DFT results

| Compound | System | Method | Remark | Core-level Ge 3d5/2 binding energy (from the vacuum level of the adsorbate-free surface, calibrated to one measured line) [eV] | Core-level Ge 3d5/2 binding-energy shift (relative to the substrate's own line) [eV] |
|---|---|---|---|---|---|
| clean Ge(100)-p(2×2) with buckled dimers | surface Ge atom (bonded to 3 Ge, and to F of the adsorbate; 0.4 Å below the adsorbate-free surface's top heavy atom; one of 3 alike) beside reacted ClF3 (split into Cl (on Ge) and 3 × F (on Ge)), coverage 0.78 × 10¹⁴ cm⁻² | PBEsol ΔSCF on r2SCAN+rVV10 geometries | a 3p hole stands in for the 3d one; other products may be lower | 34.43 | 0.61 |